Calculated properties

Within DFT (r2SCAN), InBr (indium(I) bromide) (Cmcm) is found to have a maximum eigenvalue of the hole effective-mass tensor of 1.04 m_0, an energy separation to the next band at the valence band maximum of 1.35 eV, a minimum CB to CB+1 separation ΔE_min around the CBM of 1.13 eV, a closest approach in energy of the top valence band to the next lower band around the VBM of 1.16 eV, an energy of the lowest opposite-spin conduction state above the conduction band minimum of 0.00 eV and a magnitude of the exchange splitting of the valence band edge of 0.00 eV.

BiCsO2 (C2/c) was studied in DFT (r2SCAN), where its maximum eigenvalue of the hole effective-mass tensor equals 11.38 m_0, its density of states effective mass of holes m_dh equals 4.12 m_0, its energy separation to the next band at the valence band maximum equals 0.79 eV and its closest approach in energy of the top valence band to the next lower band around the VBM equals 0.56 eV.

Within r2SCAN+rVV10, CrTeCl (I4_1md) is found to have a maximum eigenvalue of the hole effective-mass tensor of 1.44 m_0, an energy separation to the next band at the valence band maximum of 0.00 eV, a minimum CB to CB+1 separation ΔE_min around the CBM of 0.00 eV and a closest approach in energy of the top valence band to the next lower band around the VBM of 0.00 eV.

Within DFT (r2SCAN), In4Zn2Sr3P6 (R-3m) is found to have a maximum eigenvalue of the hole effective-mass tensor of 0.697 m_0, an energy separation to the next band at the valence band maximum of 0.52 eV and a larger of the average electron and hole effective masses of 0.26 m_0.

Within DFT (r2SCAN), La2Cd3Sn3O12 (P-1) (remark: or more) is found to have a maximum eigenvalue of the hole effective-mass tensor of 50 m_0.

Tl3I2Br (Cmmm) was studied in r2SCAN+rVV10 (remark: or more), where its maximum eigenvalue of the hole effective-mass tensor equals 50 m_0.

Within DFT (r2SCAN), Fe2BaSe4 (I4/m) is found to have a maximum eigenvalue of the hole effective-mass tensor of 3.90 m_0, an energy separation to the next band at the valence band maximum of 0.52 eV, a minimum CB to CB+1 separation ΔE_min around the CBM of 0.06 eV and a closest approach in energy of the top valence band to the next lower band around the VBM of 0.23 eV.

Within r2SCAN+rVV10, Mn2KSbSe (Cmcm) is found to have a maximum eigenvalue of the hole effective-mass tensor of 3.97 m_0, an energy separation to the next band at the valence band maximum of 0.09 eV, a minimum CB to CB+1 separation ΔE_min around the CBM of 0.02 eV and a closest approach in energy of the top valence band to the next lower band around the VBM of 0.00 eV.